Simulation summary

Compound & Space group & Method & Remark & Result \\
\hline
Mg3BeB16 & Pm & r2SCAN+rVV10 & - & volume per atom 9 A^3/atom \\
Hf6C2N5 & C2/m & r2SCAN & - & total magnetic moment per atom 0.0 Bohr magnetons per atom \\
antiperovskite SnSr3O & - & HSE06 & without spin-orbit coupling & theoretical Eg 0.2 eV \\
rutile HfO2 & P42/mnm & r2SCAN+rVV10 & - & total magnetic moment per atom 0.0 Bohr magnetons per atom \\